Simulation summary

formula & symmetry & case & functional & result \\
\hline
palmierite-type strontium orthovanadate & - & [0001] axis strained by +2.4%, remaining dimensions unchanged & DFT (PBEsol) & energy relative to the unstrained cell 4.571 meV/atom; uniaxial stress, positive in tension 4.565 GPa \\
ordered WGe$_{0.5}$Si$_{1.5}$ & Pm, monoclinic & [001] axis strained by +3%, remaining dimensions unchanged & SevenNet-l3i5 (machine-learned potential) & energy relative to the unstrained cell 12.76 meV/atom; uniaxial stress, positive in tension 8.972 GPa \\
Cd2SSe & P-4m2 & +3% biaxial strain in the (001) plane, other dimensions held & DFT (r2SCAN) & energy relative to the unstrained cell 16.43 meV/atom; mean in-plane stress, positive in tension 3.117 GPa \\
SiO$_2$ (silica) & P6$_5$22, hexagonal & [0001] axis strained by +1.5%, remaining dimensions unchanged & non-SCC DFTB (tight binding) & energy relative to the unstrained cell 1.999 meV/atom; uniaxial stress, positive in tension 2.481 GPa \\